| crystal | case | theory | remark | result |
|---|---|---|---|---|
| disilicon dinitride oxide | lattice O atom given an initial recoil energy, sinoite structure, axes c < b < a, PKA bonded to 2 Si, 200-atom supercell, 0 K, recoil about 3° off [001] and 79° from the nearest bond direction, impact parameter 0.2 Å to the O atom 4.8 Å ahead, single trajectory at 17.2 eV PKA energy | r²SCAN molecular dynamics | may be off, as a trajectory didn't conserve energy well | PKA displacement at t = 28 fs 2.72 Å; PKA displacement at t = 41.03 fs 3.45 Å; PKA displacement at t = 63.31 fs 3.83 Å; PKA displacement at t = 93.11 fs 4.39 Å; PKA displacement at t = 140.43 fs 4.56 Å; PKA displacement at t = 210.65 fs 4.74 Å |
| gaseous AlEtCl | name: chloro(ethyl)aluminium | binary-encounter-Bethe (BEB) theory on G0W0 levels//ωB97X-D3(BJ) | not checked against measurements | electron energy at the ionization cross section maximum 64 eV |
| Ge(110), with one H on each top Ge atom | etch step (*Ge)(*GeH)2GeF + HF(g) + HF(g) → (*GeH)2GeF2 + *GeH + HF(g) (HF breaking the Ge-Ge back bond, with a second HF as the proton's relay), 1.36 nm² cell | transition-state theory on HSE06-D3(BJ)//r²SCAN+rVV10 with a ωB97M-V cluster correction | r2SCAN+rVV10 missed its lab check on barriers; the relay never takes the proton | log10 of the rate constant in s⁻¹ for passage from the adsorbed state through the TS at 25 °C -20.6; log10 of the rate constant in s⁻¹ for passage from the adsorbed state through the TS at 250 °C -6.5; log10 of the rate constant in s⁻¹ for passage from the adsorbed state through the TS at 600 °C 1.0 |
| gaseous NH2Br | name: bromoamine | binary-encounter-Bethe (BEB) theory on G0W0 levels//ωB97X-D3(BJ) | not checked against measurements | electron energy at the ionization cross section maximum 68 eV |